Calculated properties

At the DFT (r2SCAN) level, FrPaF6 [R-3] shows an energy offset between the first and second valence bands of 0.17 eV.
At the DFT (r2SCAN) level, Cs2PaU3O12 [R-3m] shows an ωp of 0.24 eV, an rms band velocity at the Fermi level of 0.27 ×10⁵ m/s, a bulk resistivity × electron mean free path of 243 ×10⁻¹⁶ Ω m², a lowest Drude plasma frequency of 0.02 eV, a largest principal value of ωp of 0.30 eV and a ρλ product along the best axis of 163 ×10⁻¹⁶ Ω m².
According to DFT (r2SCAN), Fe5Ni6Rh [Cmmm] has a μ0M of 1.68 T and a spin polarisation at the Fermi level of -45 %.
According to r2SCAN+U, Ba3Fe2PdO9 [P-3m1] has a mean atomic volume of 12.7 Å³ per atom.
According to DFT (r2SCAN), VMnFeSi [F-43m] has a L* value of 84, an a* of 0.00, a CIE b* of -1 and a chroma in the CIE L*a*b* colour space of 1.
According to DFT (r2SCAN), Ca2LaInO [P4/mmm] has an EFG Vzz (Ca) of -1.87 ×10²¹ V/m², a ηQ(Ca) of 0.56, a magnitude of the Ca quadrupole coupling constant of 1.84 MHz, a maximum calcium nuclear quadrupole resonance (NQR) frequency of 0.382 MHz, an EFG Vzz (La) of -4.07 ×10²¹ V/m² and a ηQ(La) of 0.00.
At the DFT (r2SCAN) level, CoGe4 [P3121] shows an absorption cross section per unit volume of a small sphere in water from 400 to 700 nm of 6.7 μm²/μm³ and an absorption cross section per unit volume of a small sphere in water from 700 to 1350 nm of 2.0 μm²/μm³.
According to DFT (r2SCAN), the 193Ir Mössbauer spectrum of TiIrPtAl [I-4m2] has an isomer shift (IS) at the Ir site relative to Ir metal of 0.27 mm/s.
At the r2SCAN+rVV10 level, Ba2Ge2Bi [Cmmm] shows an Im ε_inter at ħω = 3 eV of 13 and an Im ε_inter at ħω = 5 eV of 6.4.
At the DFT (r2SCAN) level, PdPt14Ge [Cmmm] shows a N_4d(EF) of Pd in states/(eV·Pd atom) of 0.91, a N_5d(EF) of Pt in states/(eV·Pt atom) of 0.99, a N_4s(EF) of Ge in states/(eV·Ge atom) of 0.11 and a N_4p(EF) of Ge in states/(eV·Ge atom) of 0.17.
At the DFT (r2SCAN) level, HfTiMn2 [P4/mmm] shows a ρλ along the worst axis of 8.37 ×10⁻¹⁶ Ω m² and a current spin polarization of 25 %.
At the DFT (r2SCAN) level, Y4TeS3 [P63/mmc] shows a bulk elastic modulus of 88 GPa.